Simulation summary

- ordered Ba<sub>0.8</sub>Sr<sub>0.2</sub>Te in R-3m, +1.2% [0001] uniaxial strain: SevenNet-0 (machine-learned potential) (remark: without LO-TO splitting) highest-frequency Γ mode without LO–TO splitting 107 cm^-1
- AlCuNiTi in P6<sub>3</sub>mc: PBEsol ρ(300 K) 52.6 μΩ·cm
- Zn<sub>2</sub>ScSbS<sub>3</sub>O<sub>3</sub> in P1: r2SCAN+rVV10 (remark: doubtful: the cell and its end members may not have kept one structure) alloy formation enthalpy from the R3 parent compounds ScZn<sub>2</sub>SbO<sub>6</sub> and ScZn<sub>2</sub>SbS<sub>6</sub> 71.88 meV atom⁻¹
- WMo3SSe7 in P3m1, at 3 GPa: rVV10 frequency of the lowest Γ-point optical mode (negative values denote imaginary frequencies) 21.76 cm^-1